{"formula": "zinc-blende GaAs", "sg": "F-43m", "case": "N on As's site next to Sn on Ga's site, charge 0, spin 1/2, about C3v symmetry, nucleus: As with 4 Ga at 2.46 Å, 8.27 Å from the atom with the most spin, mean of 3 alike", "xc": "PBEsol on HSE06 geometries", "remark": "a mean over unlike nuclei or directions", "quadrupole coupling eQVzz/h of ⁷⁵As [MHz]": 5.43, "net spin on the atom (in its Voronoi cell) [electrons]": 0.016}